{"formula": "K3GeSe3", "sg": "C2/m, monoclinic", "case": "biaxially strained by -3.6% in the (010) plane, cell otherwise fixed", "xc": "GGA-PBEsol", "lowest zone-center optical phonon frequency (negative if imaginary) [cm⁻¹]": 50.89, "orientationally averaged electronic relative permittivity ε_r,∞": 4.789, "mean long-wavelength refractive index": 2.188}
{"formula": "Ni3PdGa8", "sg": "Pm-3m, cubic", "xc": "MACE-MPA-0 (machine-learned potential)", "lowest zone-center optical phonon frequency (negative if imaginary) [cm⁻¹]": 98.31}
{"formula": "Mn2AlPb", "sg": "I4mm, tetragonal", "xc": "LDA", "remark": "doubtful: differences from other cells or methods may come from unequal k-meshes, smearings or other settings", "lowest zone-center optical phonon frequency (negative if imaginary) [cm⁻¹]": 62.97}
{"formula": "CaLaPTe", "sg": "R3m, rhombohedral", "case": "cell parameters taken from CaLaAsTe", "xc": "GGA-PBEsol", "lowest zone-center optical phonon frequency (negative if imaginary) [cm⁻¹]": 90.35, "orientationally averaged electronic relative permittivity ε_r,∞": 9.772, "mean long-wavelength refractive index": 3.126}
{"formula": "H5NF2", "sg": "Imm2", "xc": "HSE06+D3", "lowest zone-center optical phonon frequency (negative if imaginary) [cm⁻¹]": 98.03}
{"formula": "ordered Hf0.5Ti0.5O2", "sg": "I41md, tetragonal", "case": "uniaxial [001] strain of +2.4%", "xc": "r²SCAN", "lowest zone-center optical phonon frequency (negative if imaginary) [cm⁻¹]": -41.24}
{"formula": "La3Y3Zn3Mg2Al", "sg": "Imm2, orthorhombic", "xc": "MACE-MPA-0 (machine-learned potential)", "lowest zone-center optical phonon frequency (negative if imaginary) [cm⁻¹]": 44.04}
{"formula": "Ca3W2N6", "sg": "I4/mmm, tetragonal", "xc": "SevenNet-l3i5 (machine-learned potential)", "lowest zone-center optical phonon frequency (negative if imaginary) [cm⁻¹]": -72.04}
{"formula": "Ag2AlGaS4", "sg": "I-4, tetragonal", "xc": "r²SCAN", "lowest zone-center optical phonon frequency (negative if imaginary) [cm⁻¹]": 35.99, "orientationally averaged electronic relative permittivity ε_r,∞": 5.715, "mean long-wavelength refractive index": 2.391, "n_e − n_o": -0.068}
{"formula": "MgCu2GeTe4", "sg": "I-42m, tetragonal", "xc": "optPBE-vdW", "lowest zone-center optical phonon frequency (negative if imaginary) [cm⁻¹]": 44.71}
{"formula": "YIn2Te2S2", "sg": "Cm, monoclinic", "case": "cell parameters taken from ScIn2Te2S2", "xc": "r²SCAN", "lowest zone-center optical phonon frequency (negative if imaginary) [cm⁻¹]": 20.87}
{"formula": "chalcopyrite cadmium silicon arsenide", "case": "under biaxial strain of +2% in the (100) plane", "xc": "HISS", "lowest zone-center optical phonon frequency (negative if imaginary) [cm⁻¹]": 59.83}